{"compound": "Co₂NiAl", "space_group": "I-4m2, tetragonal", "system": "(100) surface plane, d_slab = 9.1 Å", "method": "LDA", "specific surface energy [J m-2]": 2.8}
{"compound": "thortveitite-type scandium pyrogermanate", "system": "(110) surface plane, d_slab = 5.1 Å", "method": "LDA", "remark": "doubtful: it includes the strain energy of another functional's geometry", "specific surface energy [J m-2]": 1.2}